First-principles data

Sn3Co2La9 (space group No. 164), neutral V(Co) defect, 28-atom supercell / r2SCAN+rVV10 / DOS within ~0.4 eV of E_F: 0.901 states/eV per atom
OsBa2HO6 (space group No. 8), neutral V(O) defect (site 4 of 5), 30-atom supercell / HSE06 (remark: not the ground state; doubtful) / calculated widest DOS gap near the Fermi level E_F: 1.240 eV
Pb3MgS2Se2 (space group No. 166), (10-10) facet, 3.6 Å thick / r²SCAN / ionization potential (IP): 4.6 eV
Mn4NbP2 (space group No. 136) / PBEsol+DMFT / highest long-lived on-site d-electron moment in the paramagnetic (PM) phase: 0.455 μ_B / largest instantaneous d-shell magnetic moment: 1.994 μ_B / mass enhancement factor: 1.542
CoAg (space group P-3m1), (10-10) surface, 7.0 Å film / r²SCAN / DOS within ~0.2 eV of E_F: 0.609 states/eV per atom / spin polarization ratio near the Fermi energy: -56.25 % / maximum local spin moment: 2.126 μ_B
AlGa5Sb6 (space group No. 25), neutral V(Sb) defect (site 1 of 4), 24-atom supercell / r2SCAN+D4 / calculated E_LUMO − E_HOMO: 0.000 eV
Sn4Cu3AuSr2 (space group No. 21), Ba(Sr) defect, 1 out of 6 / PBEsol / DOS within ~0.4 eV of E_F: 0.409 states/eV per atom
CaIrO3-type magnesium metagermanate, In(Mg) defect, 1 out of 6 / r²SCAN / length of lattice vector a: 2.865 Å / lattice constant b: 9.478 Å / c-axis length: 7.008 Å / ⟨d_NN⟩ (dopant site, 8-fold coordination): 2.304 Å / relative change in mean atomic volume: 4.681 %
A15 Mo3Ge (space group No. 223), Co(Ge) defect, x_Co = 25% / r²SCAN / DOS within ~0.4 eV of E_F: 0.611 states/eV per atom / spin polarization ratio near the Fermi energy: -21.90 % / total spin moment per cell: 1.939 μ_B / maximum local spin moment: 1.745 μ_B
InZnPtBa (space group No. 160) / r²SCAN / volume per atom: 27 Å3/atom
Ir8Cu (space group I4/mmm), (110) surface, 11.4 Å film / OFR2 / DOS within ~0.2 eV of E_F: 1.320 states/eV per atom
Co2RhHf3 (space group No. 123), (110) facet, 8.9 Å thick / r²SCAN / specific surface energy: 2.0 J m-2